Relaxed structures from a DFT study of an O vacancy holding one H in amorphous In-Sn-Zn oxide (In:Sn:Zn = 4:1:1)

They can include metastable forms and reference structures, such as a clean host or a free molecule. Learned potentials proposed many of the starting structures, and made any amorphous part.

A periodic cell (HIn40O89Sn10Zn10, charge +1), relaxed in HSE06:
150
Lattice="12.444 0 0 0 12.444 0 0 0 12.444" pbc="T T T"
O 10.324 8.73 0.229
In 3.747 11.356 0.25
In 0.422 1.821 0.469
O 6.012 7.344 0.456
In 7.307 2.822 0.686
O 0.695 6.769 0.713
In 11.65 10.497 0.721
O 3.578 9.383 0.85
O 11.521 0.161 0.942
O 7.301 10.456 0.992
In 1.593 4.908 1.115
In 4.802 5.677 1.058
O 9.982 5.7 1.07
In 8.019 6.364 1.118
Zn 10.544 3.883 1.357
In 2.061 8.107 1.504
In 5.589 9.157 1.476
Zn 8.895 9.471 1.601
In 3.949 1.875 1.661
O 0.005 3.519 1.687
O 0.788 9.803 1.807
O 1.921 1.203 1.889
O 3.561 3.972 1.857
O 5.042 11.46 1.932
O 8.927 0.743 1.976
O 5.986 1.842 2.017
In 6.948 12.39 1.951
H 6.795 4.266 2.272
O 3.639 6.894 2.275
O 7.821 7.995 2.331
O 6.612 5.211 2.365
O 10.388 10.42 2.459
Zn 8.69 2.577 2.842
Zn 10.646 12.43 2.799
O 1.38 5.238 3.222
O 10.417 3.144 3.494
O 5.441 9.18 3.585
O 2.669 11.171 3.647
O 1.665 8.167 3.717
O 0.099 12.017 3.714
Sn 1.967 0.647 3.79
O 3.994 1.051 3.771
In 12.383 3.792 3.788
Sn 1.032 10.083 3.794
In 3.147 4.296 3.959
Zn 10.289 9.298 4.045
In 4.737 11.239 4.017
O 6.727 12.364 4.146
In 3.804 7.568 4.249
O 8.352 9.66 4.221
Sn 7.135 8.086 4.312
O 1.682 2.667 4.459
O 7.687 3.066 4.534
O 5.098 3.785 4.48
O 5.698 6.644 4.509
O 9.954 0.53 4.638
O 8.293 6.321 4.589
In 5.778 1.825 4.748
Sn 6.749 4.944 4.737
Zn 0.68 6.669 4.737
O 11.22 7.869 4.929
In 8.499 11.54 5.043
O 11.861 5.183 5.236
O 2.951 5.888 5.281
In 9.886 2.436 5.489
O 10.417 10.609 5.636
In 10.073 6.206 5.694
O 3.53 9.035 5.659
O 0.592 10.027 5.737
O 1.534 0.256 5.771
In 11.795 12.219 5.787
O 11.931 2.053 6.084
O 4.754 11.557 6.127
O 6.654 8.514 6.241
O 3.423 1.883 6.648
Sn 1.456 2.205 6.567
O 9.663 4.2 6.551
Zn 5.055 9.538 6.629
O 6.887 4.994 6.752
In 11.2 9.084 6.763
O 6.18 1.8 6.863
O 1.108 7.018 6.875
In 1.963 8.892 6.97
O 8.005 11.414 7.041
O 9.466 7.919 7.125
O 1.268 4.061 7.185
Zn 11.683 4.283 7.229
In 3.031 12.227 7.227
Sn 2.567 5.653 7.265
O 9.006 1.597 7.375
O 4.271 4.683 7.543
In 7.876 3.34 7.571
In 6.146 12.268 7.692
In 5.655 6.328 7.832
In 7.851 9.269 7.806
O 11.248 12.196 7.842
O 11.145 6.001 7.996
O 3.725 7.244 8.014
In 4.58 2.748 8.126
O 1.495 1.017 8.327
O 0.09 9.061 8.319
O 5.886 10.187 8.293
O 2.633 10.379 8.286
Sn 9.315 12.298 8.451
In 9.318 6.599 8.833
O 7.34 7.422 8.793
O 4.351 0.214 8.893
O 9.507 10.247 8.895
O 11.817 3.146 9.118
In 0.101 7.026 9.12
O 8.678 4.635 9.228
In 12.039 1.04 9.284
O 6.42 3.007 9.27
O 1.822 5.635 9.268
O 7.483 12.29 9.524
In 4.347 10.376 9.699
O 3.239 2.916 9.808
O 5.536 5.809 9.92
In 1.123 10.017 9.957
O 10.031 0.963 10.052
In 1.014 3.955 10.166
O 10.566 7.652 10.215
In 2.773 0.916 10.348
Zn 7.305 1.581 10.328
In 3.265 6.949 10.26
O 1.46 8.04 10.422
In 10.249 3.677 10.482
Sn 6.973 4.573 10.542
O 4.617 8.466 10.453
Sn 9.986 9.525 10.74
In 6.496 7.668 10.801
O 2.63 11.197 10.842
O 11.716 5.211 10.897
O 7.882 9.274 10.856
O 0.769 1.105 10.981
O 11.854 10.362 11.056
O 8.246 3.108 11.226
Zn 3.784 3.847 11.398
O 5.419 11.005 11.386
Sn 7.362 11.152 11.443
O 7.916 6.113 11.461
O 9.377 11.208 11.767
O 1.741 3.461 12.033
O 3.331 5.693 11.978
O 7.443 0.687 12.148
O 5.719 4.002 12.14
O 3.769 0.954 12.238
In 9.762 0.769 12.286
O 10.753 2.622 12.255
In 11.245 6.79 12.254

A periodic cell (HIn40O89Sn10Zn10, charge +1), relaxed in r2SCAN:
150
Lattice="12.444 0 0 0 12.444 0 0 0 12.444" pbc="T T T"
In 3.755 11.407 0.247
O 10.332 8.795 0.271
O 5.972 7.388 0.417
In 0.545 1.79 0.492
In 11.601 10.602 0.716
O 0.647 6.837 0.823
O 11.485 0.301 0.915
O 3.596 9.442 0.876
In 1.558 4.96 1.02
O 7.303 10.488 1.02
In 7.103 3.336 1.134
Zn 10.429 3.972 1.141
In 4.777 5.715 1.098
O 9.94 5.817 1.131
In 7.941 6.433 1.148
In 2.05 8.19 1.448
O 12.29 3.514 1.521
In 5.618 9.195 1.462
Zn 8.903 9.511 1.566
In 3.976 1.849 1.694
O 3.533 3.942 1.847
O 0.753 9.881 1.788
In 6.989 0.034 1.885
O 8.98 0.822 1.949
O 1.964 1.137 1.891
O 5.038 11.59 1.914
O 6.003 1.909 2.143
O 6.604 5.132 2.228
O 3.567 6.918 2.25
O 7.74 8.117 2.311
O 10.32 10.505 2.495
Zn 10.652 0.076 2.829
Zn 8.867 2.626 2.811
O 1.335 5.195 3.144
O 5.418 9.213 3.591
O 10.509 2.978 3.659
In 12.365 3.777 3.685
O 1.629 8.171 3.681
O 2.657 11.152 3.655
O 0.077 12.031 3.722
Sn 1.962 0.627 3.821
O 3.989 1.038 3.807
Sn 0.997 10.079 3.802
In 3.118 4.272 3.928
Zn 10.286 9.304 4.023
In 4.741 11.265 3.999
O 6.763 12.332 4.107
In 3.759 7.605 4.207
Sn 7.064 8.053 4.293
O 8.258 6.293 4.392
O 5.638 6.604 4.392
O 1.634 2.641 4.452
O 7.73 3.032 4.474
O 5.061 3.743 4.471
Sn 6.728 4.888 4.52
O 8.358 9.531 4.459
O 9.968 0.485 4.692
In 5.841 1.811 4.689
Zn 0.669 6.67 4.676
O 11.219 7.832 4.818
In 8.514 11.504 5.026
O 11.844 5.179 5.198
O 2.894 5.904 5.206
In 9.993 6.166 5.5
In 9.898 2.391 5.595
O 3.511 9.074 5.63
O 10.437 10.533 5.664
O 1.527 0.226 5.801
O 0.612 9.997 5.779
In 11.792 12.164 5.834
O 4.785 11.555 6.126
O 11.918 2.004 6.221
O 6.548 8.294 6.308
Sn 1.437 2.179 6.601
O 9.677 4.249 6.573
O 6.908 5.006 6.609
Zn 5.027 9.526 6.638
O 3.413 1.876 6.66
In 11.294 8.971 6.724
O 6.195 1.832 6.847
O 1.008 6.983 6.784
In 2 8.81 7.017
O 8.013 11.397 7.035
Zn 11.741 4.368 7.091
O 9.562 7.746 7.07
O 1.289 4.07 7.153
Sn 2.549 5.689 7.202
In 3.046 12.194 7.222
O 9 1.611 7.429
In 7.827 3.359 7.549
O 4.288 4.753 7.463
In 5.689 6.424 7.652
In 7.871 9.246 7.725
In 6.168 12.283 7.692
O 3.673 7.323 7.917
O 11.25 12.128 7.881
In 4.588 2.819 8.067
O 5.91 10.164 8.263
O 2.626 10.359 8.3
O 1.536 0.965 8.376
O 0.097 8.927 8.389
O 11.151 5.646 8.469
Sn 9.306 12.28 8.48
In 9.28 6.577 8.813
O 7.37 7.441 8.777
O 4.379 0.178 8.905
O 9.485 10.191 8.877
O 12.041 3.064 9.118
O 1.888 5.658 9.224
In 12.055 0.962 9.336
O 6.363 2.987 9.318
O 8.619 4.567 9.298
In 0.101 6.955 9.369
O 7.459 12.317 9.538
In 4.364 10.384 9.687
O 3.262 2.943 9.803
O 5.493 5.861 9.815
In 1.147 9.992 9.973
O 10.067 0.859 10.083
In 1.26 3.874 10.08
In 10.569 4.091 10.136
In 2.801 0.894 10.313
In 3.318 6.911 10.255
O 10.522 7.617 10.272
O 4.616 8.471 10.418
Zn 7.03 1.54 10.491
Sn 6.862 4.593 10.557
O 1.517 8.04 10.557
Sn 9.999 9.527 10.736
In 6.492 7.681 10.772
O 7.905 9.246 10.899
O 2.646 11.207 10.855
O 0.804 1.046 11.027
O 12.028 5.336 11.044
O 11.865 10.383 11.043
O 5.42 10.96 11.401
O 7.877 3.087 11.525
Zn 3.761 3.75 11.536
O 7.873 6.099 11.462
Sn 7.374 11.118 11.45
H 8.924 3.089 11.668
O 9.416 11.188 11.819
O 10.262 2.928 11.925
O 3.253 5.686 12.005
O 1.797 3.398 12.053
O 7.416 0.582 12.168
In 9.704 0.823 12.24
O 3.839 1.034 12.197
O 5.59 4.096 12.17
In 11.24 6.88 12.356

A periodic cell (HIn40O89Sn10Zn10, charge +1), relaxed in HSE06:
150
Lattice="12.444 0 0 0 12.444 0 0 0 12.444" pbc="T T T"
In 11.237 6.925 0.003
In 3.816 11.417 0.189
O 5.931 7.281 0.33
O 10.319 8.8 0.282
In 0.565 1.77 0.495
In 11.638 10.594 0.708
O 0.683 6.864 0.85
O 11.489 0.3 0.904
O 3.644 9.491 0.901
In 1.511 4.944 0.975
O 7.158 10.503 1.04
Zn 10.392 3.979 1.09
In 4.748 5.638 1.096
In 7.925 6.395 1.112
In 7.142 3.371 1.168
O 9.929 5.838 1.17
O 12.257 3.511 1.5
In 2.103 8.202 1.468
In 5.601 8.999 1.455
In 4.032 1.713 1.747
Zn 8.82 9.618 1.688
O 3.541 3.868 1.823
O 0.799 9.887 1.79
In 6.982 0.077 1.886
O 1.951 1.174 1.945
O 4.904 11.95 1.893
O 8.98 0.813 1.961
O 6.052 1.974 2.204
O 3.714 7.022 2.235
O 7.633 8.089 2.21
O 6.577 5.173 2.263
O 10.41 10.521 2.442
Zn 10.658 0.083 2.845
Zn 8.896 2.643 2.851
O 1.366 5.164 3.103
O 5.445 9.305 3.541
In 12.357 3.777 3.648
O 10.572 2.843 3.699
O 1.683 8.184 3.666
O 2.683 11.194 3.703
Sn 1.054 10.094 3.794
O 0.093 12.01 3.756
Sn 1.949 0.651 3.862
O 3.962 1.123 3.896
In 3.115 4.184 3.903
Zn 10.375 9.345 3.997
O 8.418 9.681 4.011
In 4.764 11.334 3.954
O 6.758 12.36 4.106
In 3.779 7.55 4.242
Sn 7.122 8.163 4.226
O 8.265 6.364 4.375
O 1.587 2.646 4.489
O 7.741 3.108 4.499
O 5.083 3.803 4.472
Sn 6.729 4.964 4.521
O 5.705 6.727 4.535
Zn 0.665 6.675 4.624
In 5.879 1.875 4.674
O 9.965 0.424 4.75
O 11.237 7.818 4.768
In 8.491 11.46 5.035
O 11.832 5.176 5.149
O 2.947 5.817 5.188
In 9.992 6.166 5.461
In 9.925 2.358 5.634
O 3.56 9.013 5.652
O 10.415 10.449 5.707
O 1.496 0.222 5.828
O 0.626 9.964 5.754
In 11.77 12.108 5.859
O 6.812 8.742 6.118
O 4.772 11.576 6.106
O 11.9 1.977 6.298
O 9.679 4.258 6.544
Zn 5.111 9.584 6.538
Sn 1.399 2.166 6.637
O 6.888 5.024 6.624
O 3.36 1.876 6.687
O 1.057 6.986 6.67
In 11.347 8.882 6.696
O 6.184 1.834 6.837
In 2.031 8.793 7.004
O 8.021 11.452 7.041
Zn 11.725 4.414 7.066
O 9.621 7.684 7.052
O 1.255 4.058 7.201
Sn 2.527 5.665 7.176
In 3.042 12.197 7.206
O 9.001 1.649 7.466
In 7.826 3.377 7.543
O 4.215 4.668 7.526
In 6.158 12.29 7.681
In 5.613 6.265 7.756
In 7.874 9.303 7.808
O 3.688 7.248 7.906
O 11.226 12.137 7.899
In 4.577 2.741 8.095
O 5.895 10.18 8.254
O 2.612 10.352 8.283
O 1.508 0.956 8.4
O 0.134 8.856 8.376
O 11.161 5.629 8.51
Sn 9.292 12.302 8.495
O 7.321 7.431 8.693
In 9.264 6.569 8.784
O 4.362 0.207 8.867
O 9.446 10.219 8.926
O 12.052 3.049 9.224
O 1.853 5.684 9.219
O 6.37 2.992 9.303
O 8.625 4.575 9.297
In 12.039 0.953 9.377
In 0.054 6.949 9.479
O 7.45 12.32 9.534
In 4.347 10.336 9.647
O 3.269 2.899 9.83
O 5.505 5.818 9.857
In 1.335 3.845 10
In 1.135 9.97 9.967
O 10.067 0.804 10.118
In 10.591 4.141 10.162
O 10.458 7.643 10.238
In 2.769 0.85 10.298
In 3.283 6.882 10.303
O 4.601 8.428 10.386
Zn 7.039 1.528 10.489
Sn 6.874 4.554 10.58
O 1.515 8.042 10.591
In 6.487 7.646 10.732
Sn 9.964 9.52 10.772
O 2.661 11.165 10.833
O 7.858 9.239 10.898
O 11.852 10.345 11.043
O 0.8 0.944 11.06
O 11.962 5.434 11.11
O 5.407 11.001 11.311
O 7.883 6.077 11.44
O 7.869 3.054 11.52
Sn 7.347 11.107 11.471
H 8.924 3.056 11.646
Zn 3.743 3.591 11.649
O 10.229 2.928 11.888
O 9.368 11.161 11.858
O 1.718 3.396 12.008
O 3.223 5.63 12.02
O 7.411 0.561 12.18
O 3.785 1.083 12.173
O 5.605 4.065 12.189
In 9.698 0.802 12.263

A periodic cell (HIn40O89Sn10Zn10, charge +1), relaxed in r2SCAN:
150
Lattice="12.444 0 0 0 12.444 0 0 0 12.444" pbc="T T T"
O 10.356 8.719 0.19
In 3.638 11.441 0.27
In 0.45 1.799 0.46
O 6.024 7.415 0.525
In 11.615 10.532 0.683
O 9.911 5.517 0.81
O 0.623 6.725 0.795
O 3.476 9.437 0.824
O 11.494 0.185 0.936
In 7.086 3.162 0.944
O 7.3 10.441 0.997
In 4.823 5.679 1.103
In 1.623 4.907 1.17
In 7.9 6.476 1.204
In 5.49 9.272 1.405
Zn 10.629 3.722 1.486
In 2.011 8.113 1.465
Zn 8.926 9.492 1.453
In 3.972 1.891 1.657
O 1.987 1.047 1.784
O 0.099 3.438 1.768
O 0.711 9.786 1.792
O 8.902 0.834 1.862
O 3.561 3.971 1.883
O 5.005 11.478 1.907
In 6.922 12.407 1.874
O 6.033 1.879 2.096
O 6.842 4.907 2.139
O 3.561 6.878 2.231
O 8.105 8.043 2.449
O 10.297 10.461 2.467
Zn 10.686 12.42 2.781
Zn 8.764 2.151 3.202
O 1.364 5.245 3.302
O 10.341 3.303 3.417
O 5.47 9.168 3.549
O 2.652 11.116 3.602
Sn 1.982 0.606 3.735
O 4.01 1 3.741
O 1.645 8.149 3.712
O 0.081 12.041 3.695
Sn 0.984 10.053 3.78
In 12.394 3.747 3.865
In 3.168 4.31 3.988
Zn 10.195 9.266 4.001
In 4.73 11.199 4.021
O 5.732 6.538 4.104
O 6.728 12.336 4.091
In 3.825 7.591 4.188
Sn 7.12 8.01 4.313
O 1.742 2.632 4.416
O 9.791 0.684 4.463
O 5.105 3.722 4.452
Sn 6.795 4.845 4.547
O 8.314 6.262 4.534
O 7.695 2.95 4.601
O 8.327 9.534 4.638
Zn 0.63 6.684 4.713
In 5.723 1.766 4.828
O 11.21 7.896 4.899
In 8.487 11.567 5.029
O 11.843 5.173 5.268
O 3.111 5.924 5.292
In 9.942 2.451 5.609
O 3.534 9.095 5.589
O 10.437 10.721 5.554
O 1.607 0.235 5.745
In 10.056 6.215 5.7
O 0.581 10.065 5.751
In 11.905 12.194 5.809
O 11.989 1.998 5.948
O 4.811 11.554 6.133
O 6.451 8.18 6.312
Sn 1.529 2.198 6.527
O 3.508 1.878 6.619
O 9.671 4.215 6.617
O 6.883 4.978 6.624
In 11.16 9.149 6.732
Zn 5.011 9.493 6.678
O 1.102 7.002 6.807
O 6.207 1.81 6.926
In 1.983 8.879 6.943
O 7.999 11.406 7.039
O 1.309 4.071 7.089
O 9.456 7.925 7.099
Zn 11.737 4.328 7.24
Sn 2.606 5.677 7.243
In 3.074 12.201 7.224
O 9.021 1.6 7.384
In 7.821 3.342 7.551
O 4.317 4.726 7.574
In 5.713 6.404 7.714
In 7.835 9.227 7.702
In 6.166 12.26 7.739
O 11.247 12.202 7.846
O 11.137 6.026 7.953
O 3.697 7.315 7.997
In 4.593 2.783 8.148
O 1.533 1.011 8.286
O 0.101 9.076 8.278
O 5.9 10.142 8.296
O 2.66 10.359 8.287
Sn 9.298 12.32 8.468
In 9.324 6.552 8.839
O 7.397 7.421 8.812
O 9.516 10.254 8.844
O 4.371 0.197 8.922
O 11.856 3.136 9.018
In 0.124 7.046 9.04
O 1.817 5.643 9.23
In 12.075 1.027 9.261
O 8.659 4.557 9.291
O 6.417 2.977 9.36
O 7.48 12.329 9.555
In 4.343 10.368 9.731
O 3.192 2.966 9.783
O 5.553 5.854 9.883
In 1.125 10.018 9.939
O 10.021 1.107 10.058
In 1.015 3.952 10.158
O 10.6 7.662 10.169
In 2.799 0.943 10.322
In 3.26 6.937 10.256
In 10.247 3.532 10.417
Zn 7.128 1.593 10.518
O 1.407 8.025 10.476
O 4.601 8.462 10.503
Sn 6.941 4.583 10.581
Sn 9.995 9.543 10.686
O 11.69 5.166 10.844
In 6.496 7.674 10.792
O 2.603 11.241 10.839
O 7.902 9.259 10.867
O 0.786 1.135 10.956
O 11.845 10.421 11.007
Zn 3.71 3.856 11.424
Sn 7.342 11.13 11.425
O 7.924 6.121 11.527
O 5.382 10.936 11.46
O 8.163 3.192 11.561
O 9.39 11.219 11.759
O 3.297 5.726 12.013
O 1.738 3.466 12.053
O 5.586 4.056 12.129
In 11.363 6.846 12.102
O 7.371 0.609 12.164
O 3.873 1.037 12.182
In 9.705 0.818 12.26
O 10.774 2.65 12.288
H 9.483 5.226 12.424

A periodic cell (HIn40O89Sn10Zn10, charge +1), relaxed in HSE06:
150
Lattice="12.444 0 0 0 12.444 0 0 0 12.444" pbc="T T T"
H 9.465 5.258 0.003
O 10.364 8.711 0.185
In 3.698 11.393 0.227
In 0.433 1.796 0.461
O 6.009 7.418 0.516
O 0.657 6.743 0.746
In 11.63 10.515 0.681
O 9.89 5.538 0.832
O 3.508 9.422 0.837
O 11.5 0.161 0.938
In 7.066 3.203 0.955
O 7.292 10.436 0.981
In 1.607 4.902 1.15
In 4.801 5.688 1.079
In 7.867 6.475 1.211
In 5.512 9.252 1.447
Zn 10.6 3.722 1.484
In 2.027 8.114 1.482
Zn 8.921 9.489 1.456
In 3.946 1.888 1.653
O 0.075 3.463 1.739
O 1.946 1.136 1.845
O 0.731 9.791 1.792
O 8.902 0.794 1.878
O 3.544 3.974 1.866
O 5.02 11.468 1.902
In 6.92 12.413 1.852
O 6.01 1.87 2.034
O 6.793 4.937 2.147
O 3.58 6.89 2.242
O 8.055 8.045 2.443
O 10.324 10.432 2.453
Zn 10.687 12.393 2.791
Zn 8.772 2.133 3.212
O 1.367 5.242 3.267
O 10.368 3.268 3.44
O 5.473 9.18 3.574
O 2.665 11.148 3.617
O 4.008 1.022 3.745
O 1.647 8.168 3.709
O 0.094 12.039 3.716
Sn 1.983 0.629 3.762
In 12.398 3.766 3.838
Sn 1.013 10.079 3.766
In 3.156 4.301 3.972
Zn 10.193 9.274 4.008
In 4.744 11.231 4.008
O 6.728 12.36 4.085
O 5.73 6.557 4.172
In 3.823 7.569 4.204
Sn 7.121 8.022 4.332
O 1.718 2.647 4.446
O 5.092 3.736 4.446
O 9.775 0.679 4.479
O 8.303 6.27 4.545
O 7.672 2.972 4.577
Sn 6.782 4.856 4.556
O 8.323 9.56 4.596
Zn 0.646 6.684 4.709
In 5.733 1.788 4.818
O 11.197 7.893 4.909
In 8.476 11.573 5.039
O 11.846 5.186 5.246
O 3.048 5.907 5.282
In 9.966 2.438 5.622
O 3.533 9.049 5.605
O 10.438 10.728 5.566
In 10.054 6.21 5.685
O 0.578 10.062 5.717
O 1.611 0.241 5.757
In 11.919 12.178 5.833
O 11.987 1.966 6.001
O 4.803 11.543 6.123
O 6.488 8.205 6.321
O 3.484 1.88 6.646
Sn 1.517 2.198 6.554
O 9.684 4.213 6.603
O 6.882 4.967 6.628
In 11.144 9.144 6.716
Zn 5.029 9.498 6.652
O 1.128 7.019 6.844
O 6.193 1.798 6.915
In 1.963 8.909 6.916
O 8.006 11.411 7.043
O 1.301 4.072 7.097
O 9.463 7.92 7.109
Zn 11.739 4.34 7.241
Sn 2.614 5.665 7.249
In 3.083 12.215 7.225
O 9.014 1.607 7.386
In 7.831 3.346 7.553
O 4.316 4.707 7.557
In 5.724 6.38 7.731
In 7.839 9.223 7.733
In 6.167 12.257 7.731
O 11.24 12.216 7.865
O 11.155 6.028 7.975
O 3.732 7.265 8.005
In 4.603 2.778 8.149
O 0.085 9.114 8.248
O 1.518 1.006 8.296
O 5.909 10.149 8.281
O 2.658 10.361 8.26
Sn 9.297 12.324 8.471
In 9.345 6.553 8.848
O 7.416 7.41 8.818
O 4.369 0.175 8.911
O 9.503 10.261 8.863
In 0.15 7.088 8.987
O 11.845 3.142 9.061
O 1.808 5.639 9.233
In 12.069 1.042 9.278
O 6.445 2.981 9.343
O 8.674 4.565 9.301
O 7.488 12.324 9.544
In 4.351 10.361 9.699
O 3.237 2.925 9.788
O 5.584 5.842 9.873
In 1.128 10.034 9.917
O 10.013 1.095 10.063
In 0.954 4.012 10.189
In 3.268 6.952 10.232
O 10.616 7.664 10.171
In 2.787 0.935 10.329
In 10.222 3.514 10.447
O 1.438 8.046 10.391
Zn 7.172 1.591 10.509
O 4.622 8.459 10.469
Sn 6.953 4.578 10.579
Sn 10.005 9.535 10.687
In 6.504 7.666 10.791
O 2.622 11.217 10.814
O 11.637 5.138 10.909
O 7.911 9.249 10.867
O 0.779 1.093 10.975
O 11.861 10.38 11.015
Zn 3.709 3.881 11.387
O 5.403 10.952 11.405
Sn 7.357 11.116 11.414
O 7.908 6.111 11.547
O 8.147 3.192 11.563
O 9.4 11.198 11.753
O 1.72 3.477 12.028
O 3.301 5.741 11.982
O 5.587 4.073 12.117
In 11.352 6.844 12.114
O 7.401 0.579 12.152
O 3.806 0.988 12.214
In 9.705 0.785 12.283
O 10.748 2.615 12.301
